Computed values

Task: estimate the r2SCAN+rVV10 result for Ta incorporated on the Nb sublattice (site 2 of 2) in Nb2MoSe4Te2 (P3m1, No. 156) (doped with 25% tantalum) (remark: doubtful: a missing or small moment may come from starting with too little spin, or none).
Answer: net μ_spin per cell 0.002 Bohr magnetons and maximum site-projected spin moment 0.001 Bohr magnetons

Q: What does HISS give for the (0001) surface plane of MnNi3 (P6_3/mmc, No. 194) (film 4.0 angstroms in thickness) (remark: doubtful)?
A: The work function is 3.95 eV.

Task: estimate the DFT-r2SCAN result for the (110) surface plane of CoPt3 (P4/mmm, No. 123) (film 3.8 angstroms in thickness).
Answer: γ_surf 2.17 J/m²

Task: estimate the rMS-RPBEl result for a neutral Pt monovacancy (site 2 of 2) in MoPt3 (I4/mmm, No. 139) (36-atom supercell).
Answer: density of states within about 0.4 eV of the Fermi energy 0.775 states/eV per atom

Q: What does DFT-r2SCAN give for the (010) surface plane of wurtz-stannite Li2CdGeS4 (film 13.6 angstroms in thickness)?
A: The calculated VBM–CBM gap is 2.97 eV.
When bulk Li2CdGeS4 (Pmn21) is measured, the optical gap is 3.15 eV (powder, direct, diffuse reflectance).

Q: What does r2SCAN+rVV10 give for a neutral S monovacancy (next to 1 Hf and 2 Nb) in SnHfNb2S8 (P2/m, No. 10) (24-atom supercell)?
A: The density of states within about 0.4 eV of the Fermi energy is 0.343 states/eV per atom.

Q: What does MACE-MPA-0+D3(BJ) (machine-learned potential) give for a neutral Zn vacancy in ZnN6 (P1) (28-atom cell, Zn-rich)?
A: The energy of formation is 2.04 eV.

Q: What does HISS give for the (110) surface plane of Rb3CrH6 (Fm-3m, No. 225) (film 6.2 angstroms in thickness)?
A: The ionisation energy is 5.12 eV.

Q: What does DFT-HSE06 give for a slab model of the (010) surface of MgIn3Sn2 (thickness: approx. 14 Å, indexing: ordered cell, substitution: Ga for outermost Sn) (remark: doubtful)?
A: The density of states within about 0.2 eV of the Fermi energy is 0.428 states/eV per atom.

Q: What does BEEF-vdW give for W substituting for Ti in ScTiNi4Al2 (P4/mmm) (1 in 4)?
A: The energy of substitution is 1.57 eV.

Q: What does DFT-PBEsol give for the (11-20) surface plane of Pb4GeTe5 (R-3m, No. 166) (film 4.5 angstroms in thickness)?
A: The CBM depth below vacuum is 3.74 eV.

Task: estimate the DFT-r2SCAN result for K2Pb2Ge2O7 (P-3, No. 147).
Answer: V/N 17.7 Å³/atom

Task: estimate the DFT-r2SCAN result for a neutral Si vacancy in V2MoSi (Ama2) (32-atom cell).
Answer: density of states within about 0.4 eV of the Fermi energy 0.880 states/eV per atom

Task: estimate the DFT-r2SCAN result for a slab model of the (001) surface of Y2PtSi (thickness: approx. 7 Å, indexing: ordered cell, substitution: Lu for outermost Y).
Answer: density of states within about 0.2 eV of the Fermi energy 0.350 states/eV per atom

Q: What does DFT (LDA) give for Y2GeCl2 (P-3m1)?
A: The density of states within about 0.2 eV of the Fermi energy is 0.120 states/eV per atom.

Task: estimate the HISS result for Na2H2Ni3P2O10 (P-1, No. 2).
Answer: calculated largest E_g near the Fermi energy 6.212 eV, calculated E_gap (HOMO-LUMO) 6.212 eV and maximum site-projected spin moment 1.766 Bohr magnetons

Q: What does HSE06+D3 give for a two-dimensional structure of ordered In0.5Ga0.5Te (P3m1, No. 156) (thickness of 2 layers)?
A: The calculated direct band gap is 1.635 eV.

Q: What does DFT-PBEsol give for Fe incorporated on the Cu sublattice in Ni3Cu (P4/mmm, No. 123) (1 in every 8 substituted)?
A: The density of states within about 0.4 eV of the Fermi energy is 1.248 states/eV per atom, the spin polarization near the Fermi level is -55.98 %, the net μ_spin per cell is 16.14 Bohr magnetons and the maximum site-projected spin moment is 2.813 Bohr magnetons.

Task: estimate the SG4 result for the (001) surface plane of Ti3TaMo8 (Immm, No. 71) (film 14.3 angstroms in thickness).
Answer: γ_surf 4.02 J/m²

Task: estimate the rev-vdW-DF2 result for LaBiO2Br2 (P4mm, No. 99).
Answer: absorption edge at α = 10 μm⁻¹ 3.473 eV, reflectance at 589 nm 21.46 %, real refractive index (589 nm) 2.726, absorption index k at 589 nm 0.000, real refractive index (193 nm) 1.748 and absorption index k at 193 nm 1.638

Q: What does DFT-PBEsol give for the (100) surface plane of ScAu3 (Pmmn, No. 59) (film 7.2 angstroms in thickness)?
A: The work function is 4.53 eV.

Task: estimate the PBEsol+D3(BJ) result for the (11-20) surface plane of ordered Ga0.2Al0.8As0.2Sb0.8 (R3m, No. 160) (film 4.3 angstroms in thickness).
Answer: calculated VBM–CBM gap 1.54 eV

Task: estimate the rev-vdW-DF2 result for La2ZnIn (P4/mmm).
Answer: density of states within about 0.2 eV of the Fermi energy 0.925 states/eV per atom and avg. Fermi velocity v_F 2.838 10⁵ m/s

Task: estimate the DFT (LDA) result for a neutral Mg monovacancy (site 3 of 3) in SrMg6Ga2 (P4/mmm, No. 123) (36-atom cell, μ_i = μ_i(pure element)) (remark: doubtful: it includes the strain energy of another functional's geometry).
Answer: energy of formation 1.34 eV

Q: What does r2SCAN+rVV10 give for the (001) surface of Sc2NiCu6 (C2/m) (11.2 Å film)?
A: The work function is 3.58 eV.

Q: What does DFT-HSE06 give for ordered Ta0.5Nb0.5CrMo4 (C2/m, No. 12)?
A: The bulk modulus is 265 GPa.

Q: What does PBEsol+DMFT give for ordered Zr1.5Ti0.5WSi2 (Amm2, No. 38)?
A: The largest long-lived d-shell local moment in the paramagnetic state is 0.055 Bohr magnetons, the largest instantaneous d-electron local moment is 1.602 Bohr magnetons and the quasiparticle mass renormalisation is 1.027.

Task: estimate the DFT-PBEsol result for Sn incorporated on the Ge sublattice in FeGaGe (Fddd, No. 70) (1 in every 12 substituted).
Answer: cell parameter a 4.764 Å, unit-cell parameter b 8.574 Å, c-axis lattice parameter 16.40 Å, ⟨d_NN⟩ (dopant site, 15-fold coordination) 2.926 Å and per-atom volume change ΔV/V_0 1.327 %

Task: estimate the LDA+U+SOC result for the (001) surface plane of potassium tetrafluoronickelate(II) (I4/mmm, No. 139) (film 6.5 angstroms in thickness) (remark: not the ground state).
Answer: maximum site-projected spin moment 1.841 Bohr magnetons and maximum absolute m_orb over all atomic sites 0.269 Bohr magnetons

Task: estimate the DFT (LDA) result for a neutral Ge-on-C antisite defect in Ge5Si2C (Cmm2, No. 35) (32-atom cell, μ_i = μ_i(pure element)) (remark: doubtful: it includes the strain energy of another functional's geometry).
Answer: energy of formation -2.35 eV

Task: estimate the DFT-r2SCAN result for the (11-20) surface of Sc2PBi (R-3m) (3.8 Å film).
Answer: γ_surf 0.94 J/m²

Q: What does DFT-HSE06 give for the (100) surface plane of YMn2Si2 (I4/mmm, No. 139) (film 3.8 angstroms in thickness) (remark: doubtful)?
A: The work function is 3.92 eV.